DFT results

SG4 run on InAlPBi [P-4m2] finished: volume per atom = 28.0 Å³ per atom